[PET-OMat-S (machine-learned potential)] NaAsSeTe (P3m1): lowest ω_opt(Γ) (< 0 if imaginary) = 34.05 cm⁻¹
[r²SCAN] RuCo2NiSi8 (P2/m), -3.6% biaxial strain in (100), no Poisson relaxation: electronic density of states near the Fermi level (within about 0.4 eV) = 0.299 states/eV per atom
[SevenNet-l3i5 (machine-learned potential)] Ba2TeSeO6 (Pm): average volume per atom = 19.0 Å³/atom
[GGA-PBEsol] SnSi6Ge7 (R3m), +1% uniaxial strain along [0001]: elastic strain energy = 0.963 meV atom⁻¹, uniaxial stress σ (positive in tension) = 1.477 GPa
[r²SCAN] BaPbNb2O6 (P4/mmm), P4/mmm ordered phase, 67% dissimilar pairs: calculated density = 7.664 g/cm^3, mean distance to the closest neighbouring atom = 2.206 Å
[GGA-PBEsol] Ru2CoNiSi8 (Cm), -1% uniaxial strain along [001]: electronic density of states near the Fermi level (within about 0.4 eV) = 0.297 states/eV per atom, elastic strain energy = 0.763 meV atom⁻¹, uniaxial stress σ (positive in tension) = -1.843 GPa
[GGA-PBEsol] ordered Hf0.5Zr0.5Se2 (R-3m): calculated density = 7.693 g/cm^3, mean distance to the closest neighbouring atom = 2.661 Å, cell length a = 4.953 Å, cell length c = 17.85 Å, average nearest-neighbor distance at the 4-coordinate Se site = 2.823 Å
[MACE-MPA-0+D3(BJ) (machine-learned potential)] ordered Mg0.5Zn0.5O (P3m1): lowest ω_opt(Γ) (< 0 if imaginary) = 127.4 cm⁻¹